ωB97M-V//ωB97X-D3(BJ) run on Rh⁺ production in the gas phase through e⁻ + RhH → Rh⁺ + H + 2e⁻ (remark: not checked against measurements; an atom's spin-orbit lowering may be too small) finished: 0 K thermochemical threshold energy = 10.09 eV
RPBE//r2SCAN+rVV10 run on F-terminated α-Al2O3(0001) (10.2 F/nm²), ligand transfer F* + Hacac → acac* + HF, which hands acac to a top Al atom (originally bonded to 2 O and 2 F), cell area 1.37 nm² (remark: not checked against measurements; the starting site has a lower form) finished: adsorption energy before reaction (negative if bound) = -0.51 eV, ΔE_rxn (separated reactants → separated products) = -0.38 eV, energy of the adsorbed product state with respect to the separated reactants = -0.49 eV, energy change on desorption of the gaseous product = 0.11 eV
ωB97M-V//ωB97X-D3(BJ) run on the gas-phase dissociation CrF4⁺ → CrF3 + F⁺ (remark: not checked against measurements; unsure, as CCSD(T) disagrees) finished: ΔE_diss(0 K) = 8.91 eV
DFT-LDA run on rutile TiO2 with 1 Mg for Ti and 1 O vacancy in 8 formula units, lowest arrangement found, (001) film at 0% biaxial strain, space group Cm (remark: not checked against measurements) finished: total-energy difference (strained minus stress-free cell) = 0.0 meV per formula unit, mean biaxial stress (negative if compressive) = 0.0 GPa
r2SCAN+rVV10 run on β-Si3N4(0001) (NH2: 6.0 nm⁻², NH: 6.0 nm⁻²), etch step (*N)2(*NH)Sn(NH2) + HF(g) → (*N)2(*NH)SnF + NH3(g) (HF replacing NH2; Sn in place of the reacting Si atom), in-plane cell area of 1.50 nm² finished: calculated thin-slab bandgap (before the etch step, surface states included) = 3.55 eV, calculated thin-slab band gap including surface states after the reaction step and removal of any gaseous product = 3.62 eV
PBEsol ΔSCF on r2SCAN+rVV10 geometries run on bare Ru(0001), O atom (bonded to C, and to Ru of the surface; accepting an H bond from O) of intact adsorbed hexafluoroacetylacetone (enol), coverage 0.99 per nm² (remark: its lab check passed, but had no case like this) finished: O 1s binding energy (referenced to the Fermi level, calibrated to one measured line) = 530.68 eV
binary-encounter-Bethe (BEB) theory on Hartree-Fock orbitals with an ωB97M-V threshold run on gaseous Mg(OAc)2, name: bis(acetato)magnesium (remark: not checked against measurements) finished: maximum total electron ionization cross section σ_max = 15.1 Å², peak position of the electron-impact ionization cross section = 90 eV
PBE0-D3(BJ)//ωB97X-D3(BJ) run on gas-phase ion-pair formation e⁻ + CF3CH=CHF → CF3⁻ + CHF=CH⁺ (rearranged) + e⁻, parent molecule: (E)-1,3,3,3-tetrafluoropropene (remark: not checked against measurements) finished: 0 K thermochemical threshold energy = 11.80 eV
TASK run on CoSn-type InNi (remark: not checked against measurements) finished: Fermi surface area (both spin channels included) = 23.2 Å⁻², mean Fermi velocity v_F = 7.49 ×10⁵ m/s, N(E_F) = 0.401 states/(eV atom)
r2SCAN+rVV10//rev-vdW-DF2 run on reaction Al(CH3)2Cl* → Al(CH3)2* + Cl* on Al-terminated θ-CuAl2(001) precovered with 2.2 acac per nm², 1.83 nm² cell, acac: acetylacetonate (remark: the same calculation in rev-vdW-DF2 missed its lab check on clean surfaces' barriers; the surface itself rearranges; the layer has a lower arrangement that the search missed; the saddle has no imaginary mode on a rigid slab) finished: intrinsic activation energy of the surface step, from the adsorbed reactant = 0.79 eV
r2SCAN+rVV10 run on amorphous SiO2 with 4.1 OH per nm², reaction O-[C3H9Si]* + AlEt3 → O-AlEt2* + [C3H9Si]Et (AlEt3 = triethylaluminium) at a full inhibitor layer of (dimethylamino)trimethylsilane (bound by SiMe3(NMe2) + H* → SiC3H9* + C2H7N; 2.8 per nm²), 1.45 nm² cell (remark: not checked against measurements; one patch of a glass that a learned potential made; the slab has a lower form) finished: apparent barrier (transition state vs. separated reactants) = 1.17 eV, activation energy E_a referenced to the adsorbed state = 1.87 eV, final-state energy with products adsorbed, relative to reactants at infinite separation = -1.88 eV, ΔE_rxn (separated reactants → separated products) = -1.38 eV
r2SCAN+rVV10 run on a free-standing (101) film of 6 cation layers cut from rutile (P42/mnm) TiO2, at +2% biaxial strain, bare (remark: not checked against measurements) finished: E_surf (mean of both faces, relative to the equally strained crystal) = 1.40 J/m2, vacuum-level difference ΔE_vac between the two sides (absolute value) = 0.01 eV